Computed values

CrMnNa2Te4 (P2/m, No. 10) | r2SCAN+rVV10 | Mn 3d PDOS per atom integrated over occupied states: 5.4 | Mn 3d-band center vs. EF (occupied states): -3.54 eV | Cr 3d PDOS per atom integrated over occupied states: 4.8 | Cr 3d-band center vs. EF (occupied states): -2.37 eV | Te 5s PDOS per atom integrated over occupied states: 1.8 | Te 5s-band center vs. EF (occupied states): -11.10 eV
Ba2PtZn3 (Fmmm, No. 69) | r2SCAN | Ba 5p PDOS per atom integrated over occupied states: 6.0 | Ba 5p-band center vs. EF (occupied states): -13.85 eV | Pt 5d PDOS per atom integrated over occupied states: 9.5 | Pt 5d-band center vs. EF (occupied states): -2.82 eV | Zn 3d PDOS per atom integrated over occupied states: 10 | Zn 3d-band center vs. EF (occupied states): -7.43 eV
CaFeSbO5 (C2/c) | r2SCAN+U | Fe 3d PDOS per atom integrated over occupied states: 5.7 | occupied Fe 3d band center relative to the valence band maximum: -4.98 eV | Sb 5s PDOS per atom integrated over occupied states: 0.6 | occupied Sb 5s band center relative to the valence band maximum: -8.12 eV | Sb 5p PDOS per atom integrated over occupied states: 1.0 | occupied Sb 5p band center relative to the valence band maximum: -4.75 eV
BaPd2Se4Sn (I-42m, No. 121) | r2SCAN+rVV10 | Ba 5p PDOS per atom integrated over occupied states: 6.0 | Ba 5p-band center vs. EF (occupied states): -13.10 eV | Pd 4d PDOS per atom integrated over occupied states: 9.2 | Pd 4d-band center vs. EF (occupied states): -2.34 eV | Sn 5s PDOS per atom integrated over occupied states: 1.4 | Sn 5s-band center vs. EF (occupied states): -8.16 eV
BrCLiO2 (Pmmn, No. 59) | r2SCAN+rVV10 | C 2p PDOS per atom integrated over occupied states: 1.7 | occupied C 2p band center relative to the valence band maximum: -7.07 eV | O 2p PDOS per atom integrated over occupied states: 4.5 | occupied O 2p band center relative to the valence band maximum: -5.64 eV | Br 4p PDOS per atom integrated over occupied states: 5.8 | occupied Br 4p band center relative to the valence band maximum: -0.79 eV
CeNiO8V2 (P-3m1, No. 164) | r2SCAN+U | V 3d PDOS per atom integrated over occupied states: 2.9 | occupied V 3d band center relative to the valence band maximum: -3.11 eV | O 2p PDOS per atom integrated over occupied states: 4.7 | occupied O 2p band center relative to the valence band maximum: -2.32 eV
GeMoO6Zr (P4_2nm, No. 102) | r2SCAN+U | Zr 4d PDOS per atom integrated over occupied states: 1.7 | occupied Zr 4d band center relative to the valence band maximum: -4.51 eV | Ge 4s PDOS per atom integrated over occupied states: 0.6 | occupied Ge 4s band center relative to the valence band maximum: -8.68 eV | Ge 4p PDOS per atom integrated over occupied states: 0.9 | occupied Ge 4p band center relative to the valence band maximum: -5.90 eV
CaMgO6Te2 (C2/c, No. 15) | r2SCAN | Te 5s PDOS per atom integrated over occupied states: 1.3 | occupied Te 5s band center relative to the valence band maximum: -7.86 eV | Te 5p PDOS per atom integrated over occupied states: 1.9 | occupied Te 5p band center relative to the valence band maximum: -4.06 eV | O 2p PDOS per atom integrated over occupied states: 5.1 | occupied O 2p band center relative to the valence band maximum: -2.43 eV
Bi4In5Mg2 (P2/m, No. 10) | r2SCAN+rVV10 | In 5s PDOS per atom integrated over occupied states: 1.5 | In 5s-band center vs. EF (occupied states): -4.44 eV | In 5p PDOS per atom integrated over occupied states: 1.6 | Bi 6s PDOS per atom integrated over occupied states: 1.8 | Bi 6s-band center vs. EF (occupied states): -10.79 eV | Bi 6p PDOS per atom integrated over occupied states: 3.5
AgAsCdO4 (Fdd2, No. 43) | r2SCAN | As 4p PDOS per atom integrated over occupied states: 1.2 | occupied As 4p band center relative to the valence band maximum: -5.57 eV | O 2p PDOS per atom integrated over occupied states: 5.1 | occupied O 2p band center relative to the valence band maximum: -3.54 eV
Ag2La3Pd4 (C2/m, No. 12) | r2SCAN | La 5d PDOS per atom integrated over occupied states: 2.1 | La 5d-band center vs. EF (occupied states): -2.33 eV | La 4f PDOS per atom integrated over occupied states: 0.2 | La 4f-band center vs. EF (occupied states): -2.40 eV | Pd 4d PDOS per atom integrated over occupied states: 9.3 | Pd 4d-band center vs. EF (occupied states): -3.08 eV
Ir3LaPd2 (P6/mmm, No. 191) | r2SCAN | La 5d PDOS per atom integrated over occupied states: 2.1 | La 5d-band center vs. EF (occupied states): -2.89 eV | La 4f PDOS per atom integrated over occupied states: 0.2 | La 4f-band center vs. EF (occupied states): -2.03 eV | Ir 5d PDOS per atom integrated over occupied states: 7.9 | Ir 5d-band center vs. EF (occupied states): -2.79 eV